First-principles data

Crystal	Space group	System	Method	Remark	E_vac − EF [eV]
Fe2HfSi2 (iron hafnium silicide)	Pbcm	(010)-oriented surface, 10.4 Å film	PBEsol	doubtful	4.2
Ti2Cr	I4/mmm	(101) surface, 11.6 Å film	HSE06	-	3.5
Sc-Ni-Ga compound Sc3Ni2Ga	P4/mmm	(101)-oriented surface, 12.0 Å film	HSE06	-	3.6
Y3PtZn3Si2	-	(10-10) film, about 12 Å thick (on the ordered crystal's own axes), with La for the outermost Y	HSE12	-	2.5
CaLa2P (calcium lanthanum phosphide)	R-3m	(11-20)-oriented surface, 8.0 Å film	HSE06	-	2.7
Mg-Pd-Ag compound Mg5PdAg4	-	slab cut parallel to the (101) plane, about 13 Å thick ({510} on the underlying cubic axes), with Li for the outermost Ag	PBEsol	-	3.3
Ba-Sr-Zn compound BaSr2Zn	P4mm	(110)-oriented surface, 5.7 Å film	PBEsol	-	2.6
Ta-Ir-Al compound Ta2IrAl3	P63/mmc	(10-10)-oriented surface, 4.4 Å film	HSE06	-	3.9
V5Si (vanadium silicide)	Cmmm	(010)-oriented surface, 12.2 Å film	MGGAC	-	5.2
Pd2Ge (palladium germanide)	I4/mmm	(101)-oriented surface, 13.3 Å film	HSE06	-	4.5
Hf-Ag-Cu-In compound HfAgCuIn	F-43m	(110)-oriented surface, 6.9 Å film	r2SCAN	-	4.5
Sc3SiN	P4/mbm	(100)-oriented surface, 6.0 Å film	PBEsol	-	2.7
Au6Ag2Ge	Cmmm	(010) surface, 14.1 Å film	HSE06	-	4.9
Ti2SnN (titanium tin nitride)	P63/mmc	(11-20)-oriented surface, 4.7 Å film	HSE03	-	3.4
Mg-In-Ga compound MgIn2Ga	I-4m2	(110)-oriented surface, 8.8 Å film	PBEsol	-	4.1
V-Mo compound VMo2	-	slab cut parallel to the (010) plane, about 11 Å thick ({110} on the underlying cubic axes), with Cr for the outermost V	HSE06	-	4.5